[GGA-PBEsol] Ga5As4Sb [R3m], at 3 GPa: mean atomic volume = 22.8 Å3/atom
[r²SCAN] VRu2Hg [Fm-3m], at 10 GPa: mean atomic volume = 14.4 Å3/atom